At the DFT (PBE) level, ordered Sc₀.₈Al₀.₂N [C2/m, #12] shows a calculated VBM–CBM gap of 0.26 eV.